DFT results

At the r²SCAN level, HfZr7Au8In4 (Amm2) shows an average bond length from Zr to its 14 closest atoms of 3.198 Å.
At the r²SCAN level, Hf4Zr2MnZn5 (Cm) shows an average bond length from Zr to its 14 closest atoms of 3.027 Å and an average bond length from Hf to its 14 closest atoms of 3.022 Å.
At the r²SCAN level, PtTi4Zr (Cmmm) shows an average bond length from Zr to its 14 closest atoms of 3.064 Å.
At the r²SCAN level, Au4NbTa2Zr3 (Amm2) shows an average bond length from Zr to its 14 closest atoms of 3.118 Å.